vdW-DF3-opt1 predicts that monoclinic Cu₂GeHgSTe₃ (Cm) has an electronic density of states near the Fermi level (within about 0.2 eV) of 0.075 states/eV per atom.
LDA (VWN) predicts that tetragonal InSn₂ (I4/mmm) has an electronic density of states near the Fermi level (within about 0.2 eV) of 0.514 states/eV per atom and an average Fermi velocity of 11.48 10⁵ m/s.
MS-B86bl predicts that SrPtZnAs2 (I-4m2) has an electronic density of states near the Fermi level (within about 0.2 eV) of 0.400 states/eV per atom.
GGA-PBEsol predicts that monoclinic AlInPSb (P2₁/m) (biaxially strained by +2% in the (001) plane) has an electronic density of states near the Fermi level (within about 0.2 eV) of 0.298 states/eV per atom and an average in-plane stress (σ_xx + σ_yy)/2 (tensile > 0) of 1.597 GPa.
r²SCAN+rVV10 predicts that Ru3PtAl4 (R-3m) has an electronic density of states near the Fermi level (within about 0.2 eV) of 0.311 states/eV per atom.
HSE12s predicts that MnAl4 (I4/m) has an electronic density of states near the Fermi level (within about 0.2 eV) of 0.354 states/eV per atom, a spin polarization ratio near the Fermi energy of -16.71 % and a largest atomic spin magnetic moment of 4.367 μB.
WC predicts that tetragonal GeNi₂Si₃V₂ (P4mm) has an electronic density of states near the Fermi level (within about 0.2 eV) of 0.683 states/eV per atom.
GGA-PBEsol predicts that monoclinic C₃Ta₂Zr₂ (C2/m) (applied [001]–[010] shear of +4.5%) has an electronic density of states near the Fermi level (within about 0.2 eV) of 0.287 states/eV per atom, an elastic strain energy of 13.89 meV atom⁻¹ and a shear stress τ of 7.380 GPa.
HSE predicts that tetragonal In₂Se₂SnTe₂ (I-4m2) has an electronic density of states near the Fermi level (within about 0.2 eV) of 0.230 states/eV per atom.
r²SCAN predicts that trigonal Co₄CuIn₃ (P3m1) has an electronic density of states near the Fermi level (within about 0.2 eV) of 0.480 states/eV per atom, a spin polarization ratio near the Fermi energy of -30.52 % and a largest atomic spin magnetic moment of 1.987 μB.
GGA-PBEsol gives PrAgAl3 (I4mm) (+1.5% biaxial strain in the (100) plane, other dimensions held) an electronic density of states near the Fermi level (within about 0.2 eV) of 1.790 states/eV per atom, a spin polarization ratio near the Fermi energy of 81.37 %, a largest atomic spin magnetic moment of 2.121 μB, an elastic strain energy of 5.108 meV atom⁻¹ and an average in-plane stress (σ_xx + σ_yy)/2 (tensile > 0) of 2.623 GPa.
GGA-PBEsol predicts that tetragonal Co₃Cu₂Ni (P4mm) (+1% biaxial strain in (001), no Poisson relaxation) has an electronic density of states near the Fermi level (within about 0.2 eV) of 0.999 states/eV per atom, a spin polarization ratio near the Fermi energy of -67.03 %, a largest atomic spin magnetic moment of 1.627 μB and an average in-plane stress (σ_xx + σ_yy)/2 (tensile > 0) of 4.193 GPa.
PBEsol+SOC predicts that rhombohedral CrTe₆Ti₃ (R-3) has an electronic density of states near the Fermi level (within about 0.2 eV) of 0.720 states/eV per atom, a largest atomic spin magnetic moment of 3.274 μB and a largest single-atom μ_orb (magnitude) of 0.010 μB.
r²SCAN gives Y3Zn2Ga (P-3m1) an electronic density of states near the Fermi level (within about 0.2 eV) of 0.731 states/eV per atom.
DFT-LDA gives BaScCoO6 (P312) an electronic density of states near the Fermi level (within about 0.2 eV) of 0.628 states/eV per atom, a spin polarization ratio near the Fermi energy of -99.53 % and a largest atomic spin magnetic moment of 1.475 μB.
DFT-LDA predicts that Zr3S4Te2 (P-3m1) has an electronic density of states near the Fermi level (within about 0.2 eV) of 0.262 states/eV per atom.